Computed values

According to OFR2, auricupride (AuCu₃) has a mean density of states in a window of roughly ±0.2 eV centred on E_F of 0.287 states/eV per atom.

According to SCAN+rVV10, Sc₂IrCoGa₄ (Amm2) ((001)-plane biaxial strain: -1%) has a mean density of states in a window of roughly ±0.2 eV centred on E_F of 0.643 states/eV per atom.

At the BLYP level, W₂Mo (Cmcm) shows a mean density of states in a window of roughly ±0.2 eV centred on E_F of 0.536 states/eV per atom.

At the OFR2 level, Ta₂HfS₂Se₄ (P3m1) shows a mean density of states in a window of roughly ±0.2 eV centred on E_F of 0.600 states/eV per atom.